{"formula": "TiMoN2", "sg": "P63/mmc", "xc": "DFT-r2SCAN", "average volume per atom [Å³ per atom]": 10}
{"formula": "rhombohedral Pb4Zn3Se7", "sg": "#160", "case": "at 2 GPa", "xc": "DFT-PBEsol", "density of states within about 0.4 eV of the Fermi energy [states/eV per atom]": 0.104}
{"formula": "CO2", "sg": "Pbcn", "xc": "vdW-DF2", "remark": "doubtful", "directionally averaged hole effective mass (harmonic mean) [m0]": 2.671}
{"formula": "GaSbSe", "sg": "Cm", "xc": "GLLB-SC", "remark": "doubtful", "electron band mass [m0]": 0.21}
{"formula": "tetragonal Mo2Co", "sg": "#140", "case": "-2.25% uniaxial strain along [110]", "xc": "HSEsol", "density of states within about 0.2 eV of the Fermi energy [states/eV per atom]": 0.733}
{"formula": "orthorhombic Ba3Zn2Ge2", "sg": "#71", "xc": "DFT-HSE06", "bulk modulus [GPa]": 32}
{"formula": "tetragonal HfScIr2", "sg": "#131", "xc": "DFT-HSE06", "density of states within about 0.4 eV of the Fermi energy [states/eV per atom]": 0.565}
{"formula": "Mg2NiGaO6", "sg": "R3", "case": "-0.5% biaxial strain in the (0001) plane", "xc": "DFT-r2SCAN", "magnetic moment [μB/atom]": 0.1}